Calculated properties

According to r²SCAN, vacancy-mediated diffusion of substitutional Si paired with a vacancy on the Ni sublattice along the Σ3 (111)[1-10] symmetric tilt boundary of CsCl-type NiAl (remark: not checked against measurements; a path might leave an antisite behind; a lower path may exist) has a migration energy along [1-10] of 2.20 eV and a migration energy along [11-2] of 2.20 eV.